DFT results

H6InGaN2F6 (space group Cm), -1% biaxial strain in the (001) plane
functional: PET-OMat-S+D3(BJ) (machine-learned potential)
energy relative to the unstrained cell: 0.469 meV/atom
mean in-plane stress, positive in tension: -0.714 GPa

Na3CrF6 (space group P-31c)
functional: r2SCAN
remark: without LO-TO splitting
top optical phonon: 609 cm⁻¹

Cr5Ga2C3 (space group R-3m), at 12 GPa
functional: PBEsol
density of states within about 0.2 eV of the Fermi level: 0.892 states/eV per atom

Ba2SrO3 (space group C2/m, #12), C2/m order
functional: HSE06
calculated band gap: 3.69 eV